First-principles data

With PBE, we obtain for Sr2ScGaO5 [Ima2, No. 46] a density of 4.70 g/cm³, an energy above competing phases of -23 meV/atom and a cohesive energy of 5.64 eV/atom.
Calculations on CsB3H8 [Cmcm, No. 63] with r²SCAN yield a density of 2.06 g/cm³, an energy above competing phases of 41 meV/atom and a cohesive energy of 3.44 eV/atom.
With r²SCAN, we obtain for NaRu2P2 [I4/mmm, No. 139] a density of 6.15 g/cm³, a cohesive energy of 4.79 eV/atom and a states at Fermi level of 0.474 per eV per atom.
With r2SCAN+D3, we obtain for Mg(OH)2·H2O [P21, No. 4] a density of 2.10 g/cm³ and an energy above competing phases of 31 meV/atom.
With r²SCAN, we obtain for CaB2C2 [P4/mbm, No. 127] a density of 2.67 g/cm³, an energy above competing phases of 22 meV/atom, a cohesive energy of 6.35 eV/atom and a states at Fermi level of 0.108 per eV per atom.
Calculations on MnFeS2 [Pccm, No. 49] with PBEsol yield a density of 4.47 g/cm³ and a states at Fermi level of 0.74 per eV per atom.
With r²SCAN, we obtain for ErPdPt2 [P4/mmm] a density of 16.39 g/cm³, an energy above competing phases of -4 meV/atom and a states at Fermi level of 0.68 per eV per atom.
With r²SCAN, we obtain for Pb2ScPaO6 [R3, No. 146] a density of 8.64 g/cm³, an energy above competing phases of 65 meV/atom and a cohesive energy of 6.08 eV/atom.